Calculated properties

monoclinic Ta3NbV(100) slab in C2/m, monoclinic, film 13.2 angstroms in thickness / HSE12s (remark: doubtful: it includes the strain energy of another functional's geometry) / surface energy per unit area: 2.81 J/m²
TiRu5Al4 in P4/mmm, (110) surface, 6.4 Å film / PBEsol / surface energy per unit area: 2.60 J/m²
monoclinic ScGa2AlO6(001) slab in C2/c, monoclinic, film 10.3 angstroms in thickness / LDA (remark: doubtful: it includes the strain energy of another functional's geometry) / surface energy per unit area: 1.64 J/m²
monoclinic SrBiO2Br(010) slab in P21/m, monoclinic, film 4.2 angstroms in thickness / r²SCAN+D3(BJ)-ATM / surface energy per unit area: 0.54 J/m²